Computed values

formula	system	functional	remark	result
(0001) face of alpha-quartz SiO₂ bearing 9.7 geminal silanols per square nanometer	etch step (*O)2SiF(OH) + HCl(g) → (*O)2SiClF + H2O(g) (HCl replacing OH), 1.44 nm² cell	HSE06-D3(BJ)//r2SCAN+rVV10 with a ωB97M-V cluster correction	r2SCAN+rVV10 missed its lab check on barriers	activation barrier relative to the adsorbed reactants 1.13 eV; ΔE‡ measured from the separated reactants 0.88 eV; Ea,rev (from adsorbed products) 0.71 eV; max(E_later − E_earlier) over all pairs of states on the reaction pathway, desorption included 1.13 eV
biaxially strained H-covered Si(001)-(2×1), ε = +3.0%	reaction GeH4(g) + H* → GeH3* + H2(g) (exchange with a surface group; the two bonds swap partners) at a surface Si atom, 2.51 nm² cell	RPBE//r2SCAN+rVV10	not checked against measurements; a lower path may exist	activation barrier relative to the adsorbed state 2.43 eV; apparent barrier referenced to separated reactants 2.60 eV; Ea,rev (from adsorbed products) 2.68 eV; max(Ej − Ei) over all states i and later states j of the reaction path, including the desorbed state 2.60 eV